crystal & case & theory & remark & chain tilt with respect to the substrate normal [degrees] \\
\hline
hydroxylated wurtzite ZnO(0001), with 5.6 bridging OH per nm² & ordered monolayer of the aminosilane C14H16F17NSi (O-H* + R-SiMe2(NMe2) → O-SiMe2R* + HNMe2, R = 1H,1H,2H,2H-perfluorodecyl), 2.77 molecules per nm², 1 per cell & rev-vdW-DF2 & this kind of calculation missed its lab check; the polar slab has an unscreened field; such tilts were far too large & 41 \\